Calculations on YbTiWO6 (space group P4mm) (cell parameters taken from YbHfWO6) with GGA-PBEsol yield an average distance from the Ti site to its 5 nearest neighbors of 1.951 angstrom.